First-principles data

We ran r²SCAN+U on V2Fe4CdO12 [P1] and found that its shear modulus G is 47 GPa and its Young's modulus is 122 GPa. We ran DFT-r2SCAN on Al4PtRh3 [P4/mmm] and found that its shear modulus G is 88 GPa and its Young's modulus is 232 GPa.